Simulation summary

crystal  symmetry  method  result
AsPS₃  Ima2, orthorhombic  r²SCAN+rVV10  avg. Bader vol. (As) 24.1 Å3; avg. Bader vol. (P) 12.1 Å3; avg. Bader vol. (S) 31.7 Å3
Cl₅K₂Pr  Pnma, orthorhombic  r²SCAN+rVV10  avg. Bader vol. (K) 20.2 Å3; avg. Bader vol. (Pr) 19.0 Å3; avg. Bader vol. (Cl) 31.5 Å3